MS-PBEl run on WZrC2 [P-6] finished: E_form = 0.06 eV atom⁻¹
PET-OMAD-S+D3(BJ) (machine-learned potential) run on Zn5Se2Te3 [R3m] finished: E_form = -0.41 eV atom⁻¹
r²SCAN+D3(BJ)-ATM run on Cd4In6O12Te [I-43m] (remark: doubtful: it includes the strain energy of another functional's geometry) finished: E_form = -1.38 eV atom⁻¹
PBEsol run on MgPb4Se5 [C2/m] finished: E_form = -0.66 eV atom⁻¹
LDA run on TaCu2Ga3 [P4/mmm] (remark: doubtful: it includes the strain energy of another functional's geometry) finished: E_form = -0.04 eV atom⁻¹
PBEsol run on BaSrTa2N2Se4 [I4mm] finished: E_form = -1.10 eV atom⁻¹
MACE-MPA-0 (machine-learned potential) run on CsMgN3O6 [R3] finished: E_form = -1.05 eV atom⁻¹
BLYP run on W2IrRu [Cmmm] finished: E_form = -0.13 eV atom⁻¹
rVV10 run on Mg2Zn2SSe3 [P3m1] finished: E_form = -1.00 eV atom⁻¹
PBEsol run on Mg2AuAg [I-4m2] finished: E_form = -0.40 eV atom⁻¹
HSE06 run on TiAlGe [P-62m] (remark: doubtful: it includes the strain energy of another functional's geometry) finished: E_form = -0.34 eV atom⁻¹
LDA run on HfIr2Cu [P4/mmm] finished: E_form = -0.60 eV atom⁻¹